{"formula": "4H-SiC", "sg": "P63mc", "case": "Mg on Si's site next to P on Si's site, 4H polytype, charge 0, spin 1/2, on the quasi-cubic site of Si and the quasi-cubic site of Si, about C1 symmetry, nucleus: C with 4 Si at 1.88 to 1.90 Å, 2.88 Å from the atom with the most spin", "xc": "r2SCAN on HSE06 geometries", "remark": "in a test radical the isotropic part was over 25% off the all-electron value", "A_iso(¹³C) [MHz]": 18.5, "¹³C anisotropic hyperfine parameter b (A∥ = a + 2b) [MHz]": 6.34}
{"formula": "cubic diamond (C)", "case": "substitutional gold, charge +2, spin 1/2, about C3v symmetry, nucleus: C with 4 C at 1.53 to 1.57 Å, 2.56 Å from the atom with the most spin, mean of 6 alike", "xc": "r2SCAN on HSE06 geometries", "remark": "in a test radical the isotropic part was over 25% off the all-electron value", "A_iso(¹³C) [MHz]": 6.11, "¹³C anisotropic hyperfine parameter b (A∥ = a + 2b) [MHz]": 1.28}